With r²SCAN+rVV10, we obtain for cubic ordered In0.75Al0.25As in P-43m, no. 215 a shear modulus of 19 GPa and a Young modulus of 45 GPa.
With r²SCAN+rVV10, we obtain for the (001) monoclinic Ga2AlPSe3 surface in Cm, no. 8 (remark: may be polar) an E_surf of 0.7 J/m^2.
Calculations on CaC2-type BaO2 with DD-r²SCANH with spin-orbit coupling yield an E_g^dir − E_g (DD-r2SCANH) of 0.00 eV.
Calculations on orthorhombic SrGe6N8 in Imm2, no. 44 with r2SCAN yield a bulk modulus B_0 of 119 GPa.